Simulation summary

[r2SCAN+rVV10] clean GaP(001)-2×4 with mixed dimers, neutral Si atom on Ga's site, 2.36 nm² cell (remark: this method missed its lab check; the reference's carrier lies at the surface, so it depends on that one's depth): energy change on moving the atom from the sixth layer to the top layer = -0.38 eV, segregation energy from the sixth atomic layer to the second atomic layer (a fourfold site next to one cation) (negative if favourable) = -0.51 eV, segregation energy from the sixth atomic layer to the second atomic layer (a fourfold site next to two cations) (negative if favourable) = -0.53 eV, segregation energy from the sixth atomic layer to the second atomic layer (a threefold site next to one cation) (negative if favourable) = -0.32 eV, ΔE(6→4), negative when favorable = -0.38 eV
[rev-vdW-DF2//r2SCAN+rVV10] clean InSb(110) surface, neutral S atom on Sb's site, 1.80 nm² cell (remark: r2SCAN+rVV10 missed its lab check): energy change on moving the atom from the sixth layer to the top layer = -0.38 eV, subsurface segregation energy from layer 6 to layer 2, negative if favored = -0.12 eV, segregation energy from the sixth atomic layer to the third atomic layer, negative if favourable = 0.04 eV, ΔE(6→4), negative when favorable = -0.05 eV